DFT results

| Compound | Space group | Theory | Bulk modulus B0 [GPa] |
|---|---|---|---|
| Cu2O10P2U | No. 12 | r²SCAN | 87 |